Calculated properties

## •C≡Si3 defect near the SiO₂/4H-SiC(11-20) interface, 0.8 Å into the 4H-SiC from interface 1, total charge 0, reaction: C• + H2 → C-H + H
RPBE results
remark: one path at one site in one model; the same calculation in HSE06 missed its lab check
forward barrier: 0.31 eV
reverse barrier: 0.35 eV
reaction energy (final less initial state): -0.04 eV

## SiO₂ on (001)-oriented Si (structure model 2), Si dangling bond (backed by three Si, a centre of the Pb family) near the interface, 1.2 Å into the Si from interface 2, total charge 0, reaction: Si• + H2 → Si-H + H
hybrid DFT (HSE06) results
remark: one path at one site in one model; the released atom ends up bonded, not free; this method missed its lab check
forward barrier: 0.47 eV
reverse barrier: 0.60 eV
reaction energy (final less initial state): -0.13 eV